Computed values

We ran HSE on a neutral V_{As} center (next to 2 Ga and 2 In) in In2Ga3AlAs6 [P2] (24-atom supercell) (remark: doubtful) and found that its net spin moment of the cell is 0.000 μB and its largest spin moment on one atom is 0.000 μB.
We ran TM on an O_{F} center (4-fold site) in NaF3 [R-3m] (1 in every 24 substituted) and found that its net spin moment of the cell is 0.999 μB and its largest spin moment on one atom is 0.523 μB.
When Ta substituting for Mo in wolframite-type NiMoO4 [P2/c] (1 in 4) is calculated with SOGGA11 (remark: doubtful), the net spin moment of the cell is 7.053 μB.
We ran GGA-PBEsol on a Pd_{Ga} center in α-silver gallium oxide (1 in every 7 substituted) and found that its net spin moment of the cell is 0.925 μB and its largest spin moment on one atom is 0.460 μB.
We ran r2SCAN+rVV10 on Ti substituting for Mg in MgAl2O4 [Cmcm] (1 in 6) and found that its net spin moment of the cell is 2 μB and its largest spin moment on one atom is 1.447 μB.
When a neutral V_{Te} center (5-fold site) in Sr2HfTe4 [Pbam] (28-atom supercell) is calculated with r²SCAN (remark: doubtful: the moment doesn't fit the electron count, so bands are partly filled on this k-mesh), the net spin moment of the cell is 1.335 μB and the largest spin moment on one atom is 0.236 μB.
When a Bi_{Te} center (3-fold site) in Cr4VTe8 [P-3m1] (1 in every 16 substituted) is calculated with r²SCAN (remark: doubtful), the net spin moment of the cell is 27.81 μB.
When a Nb_{Sc} center in 2H-ScCuO2 (1 in every 8 substituted) is calculated with r2SCAN+rVV10, the net spin moment of the cell is 2 μB and the largest spin moment on one atom is 1.067 μB.
When an Al_{Zn} center (site 1 of 3) in Mg3Zn3S4Se2 [Cm] (11.1% Al substitution) is calculated with GGA-PBEsol (remark: doubtful), the net spin moment of the cell is 0.254 μB and the largest spin moment on one atom is 0.026 μB.
When a Cl_{Br} center in VBr2I [Cmcm] (1 in every 16 substituted) is calculated with r2SCAN+D3(BJ)-ATM, the net spin moment of the cell is 16 μB and the largest spin moment on one atom is 1.944 μB.
When a neutral V_{S} center (site 2 of 5) in ordered Hf0.8Zr0.2S2 [P-3m1] (60-atom supercell) is calculated with rVV10 (remark: doubtful: the moment doesn't fit the electron count, so bands are partly filled on this k-mesh), the net spin moment of the cell is 1.192 μB and the largest spin moment on one atom is 0.104 μB.
When a neutral V_{As} center (site 2 of 6) in InGaAl4As6 [Cm] (36-atom supercell) is calculated with HSE (remark: doubtful), the net spin moment of the cell is 0.250 μB and the largest spin moment on one atom is 0.035 μB.
When a neutral V_{Gd} center (site 1 of 2) in Gd3InO6 [Cmc21] (40-atom supercell) is calculated with r²SCAN, the net spin moment of the cell is 74 μB and the largest spin moment on one atom is 6.739 μB.
When a Mn_{V} center in scheelite-type scandium vanadate (1 in every 4 substituted) is calculated with MS-B86bl, the net spin moment of the cell is 1.998 μB and the largest spin moment on one atom is 1.614 μB.
We ran WC on a neutral V_{Li} center in RbLi2F3 [I4/mmm] (30-atom supercell) and found that its net spin moment of the cell is 1 μB and its largest spin moment on one atom is 0.094 μB.
We ran AM05 on a neutral V_{In} center (site 1 of 2) in In2Al2BAs5 [R3m] (40-atom supercell) (remark: doubtful: the moment doesn't fit the electron count, so bands are partly filled on this k-mesh) and found that its net spin moment of the cell is 0.628 μB and its largest spin moment on one atom is 0.109 μB.
We ran GGA-PBEsol on a neutral V_{P} center in a sheet of ZrP2O6F2 (33-atom supercell) and found that its net spin moment of the cell is 1 μB and its largest spin moment on one atom is 0.361 μB.
We ran r²SCAN on an Au_{Mg} center in MgZn5SeTe5 [P3m1] (1 in every 4 substituted) (remark: doubtful) and found that its net spin moment of the cell is 0.333 μB and its largest spin moment on one atom is 0.066 μB.
We ran PBEsol+U on a Cl_{O} center (4-fold site) in BaTiAs2O8 [P-3] (1 in every 24 substituted) and found that its net spin moment of the cell is 1 μB and its largest spin moment on one atom is 0.279 μB.
We ran DFT-LDA on Sb substituting for Sn (site 1 of 2) in NaLiSn2Br6 [R3] (1 in 6) and found that its net spin moment of the cell is 1 μB and its largest spin moment on one atom is 0.280 μB.
We ran GGA-PBEsol on a neutral V_{Zn} center (site 1 of 2) in Mg3CdZn2S6 [R3m] (48-atom supercell) (remark: doubtful: the moment doesn't fit the electron count, so bands are partly filled on this k-mesh) and found that its net spin moment of the cell is 1.895 μB and its largest spin moment on one atom is 0.355 μB.
We ran HSE on a Ga_{Zn} center in Zn2Cr3O8 [C2/m] (1 in every 4 substituted) and found that its net spin moment of the cell is 13 μB and its largest spin moment on one atom is 2.187 μB.
When a Zn_{Ni} center (site 3 of 4) in Sc2Ni9Ga [P4/mmm] (1 in every 36 substituted) is calculated with r²SCAN (remark: doubtful: two programs disagree under PBEsol), the net spin moment of the cell is 6.566 μB.
When a Mg_{Ni} center in LaNiO3 [Imma] (1 in every 8 substituted) is calculated with HISS, the net spin moment of the cell is 6 μB and the largest spin moment on one atom is 1.606 μB.